Computed values

We ran SevenNet-0 (machine-learned potential) on Li2Ga2S3Se (C2) (+4.5% shear strain between [001] and [010]) and found that its energy relative to the unstrained cell is 2.801 meV/atom and its shear stress is 0.933 GPa.